Calculations on a neutral Ag vacancy in AgTaO3 (space group R-3c) (40-atom cell) with r²SCAN yield an average outward displacement of the defect's nearest neighbors of 0.040 Å and a maximum host-atom displacement Δr_max of 0.047 Å.
Calculations on Li_Th× in Li2ThTl2S4 (space group C2/m) (calculated in a cell of 36 atoms) with r²SCAN yield an average outward displacement of the defect's nearest neighbors of 0.003 Å and a maximum host-atom displacement Δr_max of 0.993 Å.
With GGA-PBEsol, we obtain for a neutral Sn vacancy in Sr2Zn6Sn3 (space group P31m) (33-atom cell) an average outward displacement of the defect's nearest neighbors of -0.540 Å and a maximum host-atom displacement Δr_max of 1.962 Å.
With r²SCAN, we obtain for a neutral Sr vacancy (site 2 of 2) in Sr3NbAl2O9 (space group P-3m1) (45-atom cell) an average outward displacement of the defect's nearest neighbors of 0.060 Å and a maximum host-atom displacement Δr_max of 0.098 Å.
Calculations on Al_Y× (13-fold site) in Y9Al3N2 (space group P-3m1) (calculated in a cell of 28 atoms) with r²SCAN (remark: doubtful: the result may have an error that comes from the set-up or the analysis) yield an average outward displacement of the defect's nearest neighbors of -0.198 Å.
With r²SCAN, we obtain for a neutral Sr vacancy (17-fold site) in Sr3Ag8In3 (space group C2/m) (28-atom cell) an average outward displacement of the defect's nearest neighbors of -0.037 Å and a maximum host-atom displacement Δr_max of 0.119 Å.
Calculations on Va_Si× in LaAuSi (space group P6_3/mmc) (calculated in a cell of 24 atoms) with r²SCAN yield an average outward displacement of the defect's nearest neighbors of 0.097 Å and a maximum host-atom displacement Δr_max of 0.097 Å.
With r²SCAN, we obtain for Va_Ba× in Ba2RhIr3Sn4 (space group P-4m2) (calculated in a cell of 30 atoms) an average outward displacement of the defect's nearest neighbors of -0.034 Å and a maximum host-atom displacement Δr_max of 0.101 Å.
Calculations on Va_Zr× in HfZrNbN3 (space group P-6m2) (calculated in a cell of 48 atoms) with r²SCAN yield an average outward displacement of the defect's nearest neighbors of 0.071 Å and a maximum host-atom displacement Δr_max of 0.077 Å.
With r²SCAN, we obtain for a neutral Co vacancy in IrCoNiAl3 (space group Amm2) (24-atom cell) an average outward displacement of the defect's nearest neighbors of -0.054 Å and a maximum host-atom displacement Δr_max of 0.074 Å.
Calculations on a neutral Pd vacancy (site 1 of 2) in PtPd3Se8 (space group C2/m) (36-atom cell) with r2SCAN+rVV10 yield an average outward displacement of the defect's nearest neighbors of 0.139 Å and a maximum host-atom displacement Δr_max of 0.375 Å.
Calculations on Va_Sn× in BaSn2O3 (space group Pnna) (calculated in a cell of 24 atoms) with r²SCAN yield an average outward displacement of the defect's nearest neighbors of 0.904 Å and a maximum host-atom displacement Δr_max of 1.932 Å.
With r²SCAN, we obtain for Va_Sc× in Mg2ScGe (space group P4/mmm) (calculated in a cell of 32 atoms) an average outward displacement of the defect's nearest neighbors of -0.125 Å and a maximum host-atom displacement Δr_max of 0.280 Å.
Calculations on Ti_Pd× (site 3 of 5) in ordered Zr0.5Ti0.5Pd7 (space group P4/mmm) (calculated in a cell of 32 atoms) with r²SCAN yield an average outward displacement of the defect's nearest neighbors of -0.033 Å and a maximum host-atom displacement Δr_max of 0.062 Å.
With r²SCAN, we obtain for Va_Hf× (site 1 of 2) in Hf2ZrNbN4 (space group Pmm2) (calculated in a cell of 32 atoms) an average outward displacement of the defect's nearest neighbors of 0.054 Å and a maximum host-atom displacement Δr_max of 0.125 Å.
With r²SCAN, we obtain for Mg_Pd× in MgPd2Au5 (space group Pbam) (calculated in a cell of 32 atoms) an average outward displacement of the defect's nearest neighbors of 0.010 Å and a maximum host-atom displacement Δr_max of 0.134 Å.